When sodium lanthanum sulfide (space group No. 166) is calculated with GW (G0W0 from r2SCAN), the calculated band gap is 3.9 eV.